CuGeInS$_4$ in No. 82 by PET-OMAD-S+D3(BJ) (machine-learned potential) => elastic stiffness constant C$_{44}$ 36.37 GPa, Hill-averaged Poisson ratio 0.288, v$_L$ (polycrystal) 4.202 km s⁻¹, transverse acoustic velocity v$_T$ in polycrystalline form 2.292 km s⁻¹, θ$_D$^el 276.9 K
IrCo2 in P-3m1, +1.6% biaxial strain in the (0001) plane by r²SCAN+rVV10 => net spin moment 0.0 μ_B/atom
C13H11Br2N2Sb in Cm, +1.6% biaxial strain in the (001) plane, other dimensions held by r²SCAN => calculated E$_g$ (direct) 2.312 eV
FeHfSi in No. 129 by MACE-MPA-0 (machine-learned potential) => polycrystalline shear modulus in the Voigt-Reuss-Hill approximation 63.90 GPa, E$_{Hill}$ 168.1 GPa, elastic stiffness constant C$_{11}$ 206.7 GPa, elastic stiffness constant C$_{12}$ 81.82 GPa, elastic stiffness constant C$_{13}$ 151.3 GPa, elastic stiffness constant C$_{33}$ 248.9 GPa
ordered La$_2$Zn$_{0.5}$Cd$_{0.5}$As$_4$ in No. 121, +0.5% uniaxial strain along [100] by PBEsol => cell volume per atom 24 A^3/atom
BrCsF$_2$ in No. 166 by DD-RSH-CAM => calculated E$_g$ (direct) 8.202 eV
NbSSe$_5$Ti$_2$ in No. 156 by LDA (remark: doubtful: it includes the strain energy of another functional's geometry) => heat of formation -1.2 eV per atom
Ba$_4$Ga$_3$Pb in No. 25 by MACE-MPA-0 (machine-learned potential) => heat of formation -0.4 eV per atom
La3Cu3Bi4 in I-43d, -1% uniaxial strain along [110] by r²SCAN => energy relative to the unstrained structure 0.958 meV/atom, σ$_{uniaxial}$ (tensile > 0) -1.123 GPa
Co2Ni7 in P-31m by EAM (force field) => lowest ω$_{opt}$(Γ) (< 0 if imaginary) 121.1 cm-1
C$_8$Si$_5$Zr$_3$ in No. 156 by AK13 => electron effective mass 0.35 mₑ
Sr2PtCu in P63/mmc, -1.5% biaxial strain in the (0001) plane by r²SCAN => strain component in the direction normal to (0001) 0.845 %